{"formula": "Re2B", "sg": "P63/mmc", "observed": "Re2B (hexagonal): band gap 0 eV (a metal, no gap)", "xc": "optB86b-vdW", "calculated band gap [eV]": 0.0}